According to scalar-relativistic ωB97M-V, an isolated pair of neutral S and Cs atoms (lowest electronic state found, relative to the separate atoms) (remark: not checked against measurements) has an interaction energy (0.6 Å apart) of 929.4 eV, an interaction energy (0.7 Å apart) of 563.0 eV, an interaction energy (0.8 Å apart) of 361.7 eV, an interaction energy (0.9 Å apart) of 245.3 eV, an interaction energy (1 Å apart) of 169.1 eV and an interaction energy (1.1 Å apart) of 116.9 eV. At the HSE level, a Si vacancy neighboring a substitutional Al dopant in silicon (overall spin moment 2 μB when the defect charge is -1, 1 μB when it is -2) (remark: the spin is unsure; it has rearranged away from the named sites; such values missed their lab check) shows a relaxation energy (charge -1, from the geometry of charge -2) of 0.06 eV, a Huang Rhys factor (charge -1, from the geometry of charge -2) of 4.8, an effective phonon energy (charge -1, along the -1/-2 configuration coordinate) of 13 meV, a relaxation energy (charge -2, from the geometry of charge -1) of 0.12 eV, a Huang Rhys factor (charge -2, from the geometry of charge -1) of 6.1 and an effective phonon energy (charge -2, along the -1/-2 configuration coordinate) of 20 meV. At the r²SCAN level, interstitial O at the metastable form of the coincidence interface of C54 TiSi2(001) with N-terminated TiN(111) (solute coverage of one atom per 1.38 nm², surface unit cells matched 7:19, relative rotation 4.2°, -3.1% and -3.6% strain on TiN, a < b < c setting) (remark: this method missed its lab check; an idealized interface, with no sites tried inside the TiN; the clean interface may be only metastable; the fracture surfaces are metastable; the host has moments that may be an artifact; the conductor would break within itself first) shows a Rice-Wang change in the work of separation per solute atom (negative if embrittling) (solute on the TiN fracture surface) of 3.41 eV and a change in the work of separation per area (solute on the TiN fracture surface) of 0.40 J/m². According to HSE06 on r²SCAN geometries, an O atom (bonded to 2 Ga and 1 Zn at 1.83 to 1.96 Å) in low-density a-InGaZnO<sub>4</sub> model with ρ = 5.24 g·cm⁻³ (pristine structure from quench run 2) (remark: such values missed their lab check; a learned potential made the glass) has a quadrupole coupling C_Q of ¹⁷O of -4.60 MHz. According to r²SCAN ΔSCF on r²SCAN+rVV10 geometries, a Cl atom (bonded to Si of the surface) of reacted SiMe3Cl (split into C3H9Si (on Si) and Cl (on Si)) on clean NiSi(010) (Pnma setting, b the shortest axis) (θ = 0.89 nm⁻²) (remark: not checked against measurements; the thin slab distorts; the surface is metastable, as it has a lower form; other products may be lower) has a core-level Cl 2p3/2 binding-energy shift (relative to Cl bonded to Si in gaseous SiMe3Cl, after adding the adsorbate-free surface's work function) of -1.91 eV, an initial-state part of the Cl 2p3/2 shift (relative to Cl bonded to Si in gaseous SiMe3Cl, after adding the adsorbate-free surface's work function) of 0.74 eV and a final-state (screening) part of the Cl 2p3/2 shift (relative to Cl bonded to Si in gaseous SiMe3Cl, after adding the adsorbate-free surface's work function) of -2.65 eV. At the CCSD(T)//ωB97X-D3(BJ) level, the gas-phase electron-impact dissociative ionization e + RhOCl → RhCl⁺ + O + 2e (remark: not checked against measurements; some of this molecule's thresholds have a large triples correction) shows a thermochemical threshold energy at 0 K of 12.91 eV. At the transition-state theory on optB88-vdW//r²SCAN+rVV10 level, the reaction MoCl5 → MoCl4* + Cl* at a full inhibitor layer of trimethoxy(propyl)silane (bound by Si(nPr)(OMe)3 → SiC5H13O2* + CH3O*; 1.3 per nm²) on bare C54-TiSi<sub>2</sub>(001) slab (1.57 nm² supercell, gas pressure 10 Pa) (remark: not checked against measurements; an unconfirmed saddle; other bonds change too; the inhibitors move aside, over an unknown barrier; the product can fall back, so it assumes a further step that takes 1 s; the slab has a lower form; with estimated vibrations) shows a log10 of the net rate per site in s⁻¹, ignoring competing reactions (250 °C) of 3.9, a log10 of the net rate per site in s⁻¹, ignoring competing reactions (400 °C) of 3.5 and a log10 of the net rate per site in s⁻¹, ignoring competing reactions (550 °C) of 3.3. According to RPBE//r²SCAN+rVV10, the reaction O-Hf(NEtMe)3* + H → O-Hf(NEtMe)2(NMeCHMe)* + H2 (hydrogen abstraction by a radical; following O-H* + Hf(NEtMe)4 → O-Hf(NEtMe)3* + HNEtMe; the grafted Hf is bonded to one O and one OH of the surface) on α-cristobalite SiO<sub>2</sub>(101) with 4.9 single Si-OH groups per nm² (1.63 nm² simulation cell) (remark: not checked against measurements) has an adsorption energy before reaction (negative if bound) of 0.00 eV, a reaction energy (from the separated reactants to the separated products) of -0.75 eV, a reaction energy (from the separated reactants to the separated products, at the best site found) of -0.86 eV, a reaction energy (from the separated reactants to the adsorbed products, before desorption) of -0.73 eV and a desorption energy of the gaseous product of -0.02 eV. According to r²SCAN, the lead telluride(1 1 0) surface (#225) (slab: 16.2 Å, cut: stepped, 2D cell: 6.54 Å × 9.24 Å) (remark: may be a surface state) has a depth of the highest filled level below the vacuum level of 4.93 eV. At the HSE06 (partly with r²SCAN force constants) + T-matrix and Boltzmann transport level, N on O's site in wurtzite BeO (P63mc) (neutral, 1 unpaired electron, 1e20 defects/cm³) (remark: the same calculation in r2SCAN missed its lab check; leaves out scattering by the defect's spin or reorientation) shows a mean phonon-defect scattering rate from the mass change alone (3 THz) of 0.0022 ns⁻¹, a mean phonon-defect scattering rate from the mass change alone (4 THz) of 0.0071 ns⁻¹, a mean phonon-defect scattering rate from the mass change alone (6 THz) of 0.038 ns⁻¹, a mean phonon-defect scattering rate from the mass change alone (8 THz) of 0.13 ns⁻¹, a mean phonon-defect scattering rate from the mass change alone (12 THz) of 1.2 ns⁻¹ and a mean phonon-defect scattering rate from the mass change alone (16 THz) of 1.8 ns⁻¹. According to r²SCAN+rVV10, the reaction O(surface) + Br2(g) → 2 Br(surface) + 1/2 O2(g) on initially clean monoclinic ZrO<sub>2</sub>(-111) with 1.5 × 10¹⁴ O atoms per cm² replaced, each by 2 Br atoms (in-plane supercell area: 1.33 nm2) (remark: not checked against measurements) has a mean reaction energy (from zero up to this coverage) of -0.97 eV. At the GGA-PBEsol level, Hf on the Al site in aluminum arsenide (q = +1) shows an on-site force constant of Hf (in any direction) of 13.6 eV/Å². According to ωB97M-V/SMD//B3LYP-D4 with no outer waters, the aqueous conversion of [Mn(C4H4O6)(H2O)3] (octahedral, sextet, ligand bound by 1 alcohol OH and 2 carboxyl O, protonated at alcohol O and coordinated alcohol O) to [Mn(C4H4O6)(H2O)5] (octahedral, sextet, ligand bound by 1 carboxyl O, protonated at alcohol O ×2) (balanced by liquid water; ligand, in any protonation state: L-tartrate) (remark: not checked against measurements) has a standard Gibbs energy change at 25 °C of 18.2 kJ/mol. At the r²SCAN level, a Si dangling bond (backed by two Ge and one O) with Sb in place of the Si near the interface of HfO2/SiO2 on Si0.75Ge0.25(001) strained to Si (0.4 Å into the Si0.75Ge0.25 from interface 4, the lower (001) face of Si0.75Ge0.25 against SiO2) (remark: one site in one model; not checked against measurements) shows a passivation reaction energy (negative if exothermic) exchanging atoms with rhombohedral Sb and Si (Fermi level at mid-gap of Si0.75Ge0.25) of -0.07 eV. At the r²SCAN level, a freestanding nanowire (growth direction [100], diameter 0.75 nm) of copper (#225) (14 atoms per unit cell) shows a mean change in bond length on relaxing from the ideal cut of -2.0 % and a largest distance between nuclei across the wire of 6.2 Å. According to GGA-PBEsol, the ledge along [001] on the (110)-oriented surface of ruthenium aluminide (#221) (stepped (210) surface, terraces 6.3 Å across, non-reconstructed one-layer step, edge termination of second-lowest PBEsol formation energy with chemical potentials halfway between their limits, most undercoordinated atom Ru (8 neighbors), depleted in Al by 0.5 atoms per repeat length relative to bulk and terraces, values for the Al with 13 neighbors inside a 3.09 Å radius) has an outward displacement from the bulk site (normal to the vicinal surface) of -0.14 Å and a mean change in its bond lengths from the bulk of -1.5 %. According to r²SCAN, interstitial C in Ru (P63/mmc) (96-site supercell) has a highest principal value of the elastic dipole tensor of 17.9 eV. At the rev-vdW-DF2 with HSE06 band edges level, As on the Al site in zinc-blende aluminum phosphide (#216) (Δμ<sub>i</sub> = 0 for all elements, relative to the elemental phases) (remark: not checked against measurements) shows a formation energy with Fermi level in mid gap of 2.62 eV and a most stable charge with Fermi level in mid gap of 1 e. According to ωB97X-D3(BJ), gaseous ZnFBr⁻ (doublet, anion of: bromofluorozinc) has a Hirshfeld charge on the Zn atom of 0.02 e, a Hirshfeld charge on the F atom of -0.49 e, a Hirshfeld charge on the Br atom of -0.53 e, a Hirshfeld spin population on the Zn atom of 0.81, a Hirshfeld spin population on the F atom of 0.07 and a Hirshfeld spin population on the Br atom of 0.12. According to r²SCAN+rVV10, the reaction O-[C6H11]* + MoCl5 → O-MoCl4* + [C6H11]Cl at a full inhibitor layer of 3-hexyne (bound by hexyne + H* → C6H11*; 2.7 per nm²) on amorphous TiO2 with 4.1 OH per nm² (1.46 nm² cell) (remark: an unconfirmed saddle; one patch of a glass that a learned potential made) has a Bader charge of the reacting O atom at the transition state of -1.02 e, a Bader charge of the reacting C atom at the transition state of 0.17 e, a Bader charge of the reacting Mo atom at the transition state of 2.08 e and a Bader charge of the reacting Cl atom at the transition state of -0.14 e. According to r²SCAN+rVV10, a substrate-free HfO<sub>2</sub> film 2 cation layers thick, cut parallel to the (001) plane of the tetragonal P42/nmc crystal (orientation given for a 3.6 × 3.6 × 5.2 Å bulk cell, uncapped, in-plane lattice optimized within the film's symmetry, areas referred to the as-cut film) (remark: not checked against measurements; keeps its phase only while its symmetry is held) has a lower principal in-plane strain from the bulk's lattice (positive if tensile) of -8.90 %, a higher principal in-plane strain from the bulk's lattice (positive if tensile) of 9.63 % and an energy gained by relaxing the in-plane lattice of 489.9 meV per cation. At the ωB97X-D3(BJ) level, gaseous Mo(PhEt)⁺ (doublet, cation of: (ethylbenzene)molybdenum) shows a shortest Mo-C distance (center to ligand) of 2.125 Å and a longest Mo-C distance (center to ligand) of 2.188 Å. According to r²SCAN+rVV10, HNEtMe adsorbed on β-Si3N4(0001) with 6.0 NH2 and 6.0 NH per nm² (intact molecule, surface coverage 0.67 nm^-2) (remark: not checked against measurements) has an adsorption energy (negative if bound) of -0.44 eV. According to HISS, Mg on Si's site in 4H-SiC (P63mc) (on the quasi-cubic site of Si, net spin 2 μB at charge 0 and 1 μB at charge -1) (remark: this method missed its lab check) has a transition level above valence band (0/-1) of 0.91 eV and a transition level below conduction band (0/-1) of 2.77 eV.